| Formula | Symmetry | System | Method | Remark | Formation energy [eV] |
|---|---|---|---|---|---|
| C49 ZrSi2 | - | neutral vacancy on the Si sublattice (next to 2 Si and 6 Zr), 30-atom cell, Si-rich | DFT-PBE | doubtful: it includes the strain energy of another functional's geometry | 1.14 |
| Sn3GeSi2 | P3m1 | neutral interstitial O atom, 24-atom cell, from the pure elements | DFT-PBE | - | -2.01 |
| ZnMgSiGeO6 | R3 | neutral vacancy on the Ge sublattice, 40-atom cell, from the pure elements | DFT-r2SCAN | doubtful: it includes the strain energy of another functional's geometry | 10.25 |
| BaTe2 | I4/mcm | neutral vacancy on the Ba sublattice, 24-atom cell, Ba-rich | PET-OMat-S (machine-learned potential) | - | 4.80 |
| NbTiN2 | P-6m2 | neutral Nb-on-Ti antisite defect, 36-atom cell, from the pure elements | DFT (LDA) | doubtful: it includes the strain energy of another functional's geometry | 0.90 |
| ilmenite-type NbLiO3 | - | neutral Nb interstitial, 40-atom cell, from the pure elements | DFT-PBE | - | 2.12 |
| WHfCN | P3m1 | neutral vacancy on the C sublattice, 36-atom cell, from the pure elements | DFT-r2SCAN | - | 2.54 |
| TaWSe3Te | P3m1 | neutral vacancy on the Te sublattice, 24-atom cell, from the pure elements | PBE+D3(BJ) | - | 1.91 |
| BiTlS2 | R-3m | neutral S interstitial, under +1.5% of biaxial strain in the (0001) plane, 28-atom cell, from the pure elements | DFT-PBE | - | 0.98 |
| ScY | P-6m2 | neutral vacancy on the Y sublattice, under -2.4% of biaxial strain in the (0001) plane, 36-atom cell, Y-rich | rVV10 | doubtful: it includes the strain energy of another functional's geometry | 1.53 |
| Ge2Si | P3m1 | neutral vacancy on the Si sublattice (site 4 of 4), 36-atom cell, Si-rich | DFT-PBEsol | doubtful | 2.07 |
| Mg3PAs | Pmm2 | neutral vacancy on the Mg sublattice (site 1 of 3), 30-atom cell, from the pure elements | PET-OMat-S (machine-learned potential) | - | 2.23 |
| Li3TaO4 | Pmn21 | neutral Ta vacancy, 32-atom cell, from the pure elements | SevenNet-l3i5+D3(BJ) (machine-learned potential) | - | 14.22 |
| SnSi3O8 | Cmmm | neutral vacancy on the O sublattice (next to 3 Si), 24-atom cell, from the pure elements | DFT-PBEsol | - | 6.31 |
| CuPt-ordered GaInSb2 | - | neutral Ga-on-Sb antisite defect (next to 1 Ga and 3 In), 28-atom cell, from the pure elements | DFT-PBEsol | doubtful: it includes the strain energy of another functional's geometry | 1.11 |
| Sn3Se2Te | Immm | neutral Se-on-Te antisite defect, 30-atom cell, from the pure elements | PET-OMAD-S (machine-learned potential) | - | -0.35 |